| crystal | symmetry | method | result |
|---|---|---|---|
| Cd5SSe3Te | R3m | r2SCAN+rVV10 | harmonic mean of the directional hole effective masses 0.275 m0 |
| Li₂Be₂PSb | P4mm, no. 99 | WC | average volume per atom 15 Å³ per atom |